First-principles data

At the DFT (r2SCAN) level, AlIn4As4Sb (R3m, No. 160) shows an a of 4.331 Å, a c-axis lattice parameter of 52.91 Å, a density of 5.261 g/cm^3, a ⟨d_NN⟩ of 2.608 Å, a minimum first-shell coordination distance d_min of In of 2.642 Å and a d_max from In to its first coordination shell of 2.834 Å.
According to DFT (r2SCAN), CsLi2BiBr6 (R-3) has an a of 7.014 Å, a c-axis lattice parameter of 26.30 Å, a density of 3.714 g/cm^3 and a ⟨d_NN⟩ of 2.845 Å.
At the DFT (PBEsol) level, TiSiO4 (I-4, No. 82) ((001) in-plane biaxial strain of +1.5%) shows an a of 5.662 Å, a c-axis lattice parameter of 7.710 Å, a density of 1.881 g/cm^3, a ⟨d_NN⟩ of 1.655 Å, a d_max from O to its first coordination shell of 1.799 Å and a strain along the (001) plane normal of -2.272 %.
At the DFT (r2SCAN) level, MgSrSi (Pnma, No. 62) shows an a of 7.817 Å, a b lattice parameter of 4.606 Å, a c-axis lattice parameter of 8.454 Å, a density of 3.055 g/cm^3, a ⟨d_NN⟩ of 2.940 Å and a Si–neighbour distance averaged over the 9 closest atoms of 3.100 Å.
According to DFT (r2SCAN), Al4P3Sb (Amm2, No. 38) (-2.4% axial strain in the [100] direction) has an a of 3.895 Å, a b lattice parameter of 8.001 Å, a c-axis lattice parameter of 11.42 Å, a density of 3.010 g/cm^3, a ⟨d_NN⟩ of 2.399 Å and a minimum first-shell coordination distance d_min of P of 2.356 Å.
At the DFT (r2SCAN) level, YCu3Al2 (P6/mmm) shows an a of 5.248 Å, a c-axis lattice parameter of 3.951 Å, a density of 5.877 g/cm^3 and a ⟨d_NN⟩ of 2.580 Å.
At the hybrid DFT (HSE06) level, scheelite WCaO4 (-1.5% axial strain in the [001] direction) shows an a of 5.282 Å, a c-axis lattice parameter of 11.23 Å, a density of 6.104 g/cm^3, a ⟨d_NN⟩ of 1.888 Å, a minimum first-shell coordination distance d_min of O of 1.780 Å and a d_max from O to its first coordination shell of 1.780 Å. Measurements on unstrained WCaO4 (I41/a) find a density of 6.06 g/cm³ (phosphor). Measurements on unstrained WCaO4 (scheelite, I41/a) find a = 5.25, c = 11.4 Å.
According to DFT (r2SCAN), CuAu2SbSe4 (I-42m, No. 121) (at a pressure of 0.5 GPa) has an a of 5.803 Å, a c-axis lattice parameter of 12.01 Å, a density of 7.352 g/cm^3, a ⟨d_NN⟩ of 2.470 Å, a minimum first-shell coordination distance d_min of Cu of 2.394 Å and a d_max from Cu to its first coordination shell of 2.394 Å.